First-principles data

Formula	Space group	Case	Theory	Result
WMo3Te8	Pmm2	+2% biaxial strain in the (010) plane, other dimensions held	rVV10	average nearest-neighbor distance 2.781 angstrom; shortest Mo–neighbor distance in the first coordination shell 2.781 angstrom; largest Mo–ligand distance in the first coordination shell 2.785 angstrom
PtNi3Ga4	R3, no. 146	(0001) plane strained biaxially by +1.5%	GGA-PBE	electronic density of states near the Fermi level (within about 0.2 eV) 0.337 states/eV per atom; elastic strain energy 3.343 meV/atom; average in-plane stress (tensile positive) 2.782 GPa
MgZrTiO5	Amm2, no. 38	strained +4.5% in shear between [100] and [010]	r²SCAN	average nearest-neighbor distance 1.960 angstrom; shortest Ti–neighbor distance in the first coordination shell 1.809 angstrom; largest Ti–ligand distance in the first coordination shell 2.172 angstrom
Al3PAs2	P3m1, no. 156	-2% uniaxial strain parallel to [11-20]	GGA-PBE	unit-cell edge length a 4.001 angstrom; cell length c 19.67 angstrom; density ρ 3.231 g/cm3; average nearest-neighbor distance 2.423 angstrom; shortest Al–neighbor distance in the first coordination shell 2.388 angstrom; largest Al–ligand distance in the first coordination shell 2.479 angstrom